DFT results

Within LDA, ordered Mg$_{0.5}$Hg$_{0.5}$Se (space group R3m) is found to have a wavenumber of the lowest-lying optical phonon at the Brillouin zone centre (negative if imaginary) of 15.10 cm-1.

Within MACE-MPA-0 (machine-learned potential), Al2TaNbO8 (space group Pnc2) is found to have a wavenumber of the lowest-lying optical phonon at the Brillouin zone centre (negative if imaginary) of 82.64 cm-1.

delta-tungsten mononitride (space group P$\bar{6}$m2) was studied in PET-OMat-S (machine-learned potential), where its wavenumber of the lowest-lying optical phonon at the Brillouin zone centre (negative if imaginary) equals 324.1 cm-1.

Within PET-MAD-S 1.6 (machine-learned potential), ZrNbMo$_{2}$ (space group P2/m) is found to have a wavenumber of the lowest-lying optical phonon at the Brillouin zone centre (negative if imaginary) of 131.3 cm-1.

YSc$_{3}$Ga$_{2}$N$_{6}$ (space group Pmm2) was studied in PET-MAD-S 1.6+D3(BJ) (machine-learned potential), where its wavenumber of the lowest-lying optical phonon at the Brillouin zone centre (negative if imaginary) equals -105.5 cm-1.

Within MACE-MPA-0 (machine-learned potential), Zr$_{3}$Co$_{2}$Ni$_{2}$Si$_{5}$ (space group Pmm2) is found to have a wavenumber of the lowest-lying optical phonon at the Brillouin zone centre (negative if imaginary) of 58.67 cm-1.

Within PET-MAD-S 1.6 (machine-learned potential), WSiO4 (space group Pnc2) is found to have a wavenumber of the lowest-lying optical phonon at the Brillouin zone centre (negative if imaginary) of -173.9 cm-1.

Within LDA, Rb2Cs2PBr (space group R-3m) is found to have a wavenumber of the lowest-lying optical phonon at the Brillouin zone centre (negative if imaginary) of 31.94 cm-1.

A sheet of ZrNBr (+1% biaxial strain in its plane) was studied in LDA, where its wavenumber of the lowest-lying optical phonon at the Brillouin zone centre (negative if imaginary) equals 43.47 cm-1.

Within PBE, Cs$_{2}$MoNaF$_{6}$ (space group Fm$\bar{3}$m) (-2.4% biaxial strain in the (111) plane) is found to have a wavenumber of the lowest-lying optical phonon at the Brillouin zone centre (negative if imaginary) of 66.69 cm-1.

Within LDA, ordered Ge$_{0.25}$Si$_{0.75}$ (space group R3m) (+1% biaxial strain in the (0001) plane) is found to have a wavenumber of the lowest-lying optical phonon at the Brillouin zone centre (negative if imaginary) of 94.79 cm-1.

hexagonal zinc selenide (+2.4% biaxial strain in the (10-10) plane, other dimensions held) was studied in Stillinger-Weber (force field), where its wavenumber of the lowest-lying optical phonon at the Brillouin zone centre (negative if imaginary) equals 84.14 cm-1.

CuPt-ordered In2PAs (space group R3m) was studied in PBE+D3, where its wavenumber of the lowest-lying optical phonon at the Brillouin zone centre (negative if imaginary) equals 44.76 cm-1.

ScNbO4 (space group P-4m2) was studied in MACE-MPA-0 (machine-learned potential), where its wavenumber of the lowest-lying optical phonon at the Brillouin zone centre (negative if imaginary) equals -130.4 cm-1.

ordered PbS$_{0.5}$Se$_{0.5}$ (space group R$\bar{3}$m) was studied in PET-OMAD-S (machine-learned potential), where its wavenumber of the lowest-lying optical phonon at the Brillouin zone centre (negative if imaginary) equals 51.09 cm-1.

nickel gallate (space group I4/mmm) was studied in PET-OMat-S (machine-learned potential), where its wavenumber of the lowest-lying optical phonon at the Brillouin zone centre (negative if imaginary) equals -289.3 cm-1.

ordered Sc$_{0.75}$Al$_{0.25}$N (space group P$\bar{4}$3m) was studied in PBEsol, where its wavenumber of the lowest-lying optical phonon at the Brillouin zone centre (negative if imaginary) equals 221.3 cm-1.

A 2D sheet of ordered Ge$_{0.5}$Sn$_{0.5}$Se$_{2}$ (+0.8% biaxial strain in its plane) was studied in PET-OMAD-S (machine-learned potential), where its wavenumber of the lowest-lying optical phonon at the Brillouin zone centre (negative if imaginary) equals 62.60 cm-1.

CdO (space group Fm-3m) (-0.8% uniaxial strain along [110]) was studied in PET-OMat-S (machine-learned potential), where its wavenumber of the lowest-lying optical phonon at the Brillouin zone centre (negative if imaginary) equals 222.5 cm-1.

A 2D sheet of indium monoselenide (+1% biaxial strain in its plane) was studied in PBE, where its wavenumber of the lowest-lying optical phonon at the Brillouin zone centre (negative if imaginary) equals 37.84 cm-1.

Within PBE, cubic double perovskite Ba$_{2}$CaMoO$_{6}$ is found to have a wavenumber of the lowest-lying optical phonon at the Brillouin zone centre (negative if imaginary) of -93.82 cm-1, a ⟨ε$_{∞}$⟩ of 4.784, a mean long-wavelength refractive index of 2.187 and a birefringence n$_{∥}$ − n$_{⊥}$ relative to the optic axis of 0.000.

AgAu$_{2}$ (space group Immm) (-3% biaxial strain in the (001) plane) was studied in PBEsol, where its wavenumber of the lowest-lying optical phonon at the Brillouin zone centre (negative if imaginary) equals 73.34 cm-1.

InGa$_{2}$P$_{2}$Sb (space group I$\bar{4}$m2) (on the lattice of InGa2As2Sb) was studied in PBEsol, where its wavenumber of the lowest-lying optical phonon at the Brillouin zone centre (negative if imaginary) equals 62.68 cm-1.

Within SevenNet-0 (machine-learned potential), PdNi$_{3}$Ag$_{2}$Sn$_{2}$ (space group Pm) is found to have a wavenumber of the lowest-lying optical phonon at the Brillouin zone centre (negative if imaginary) of 64.66 cm-1.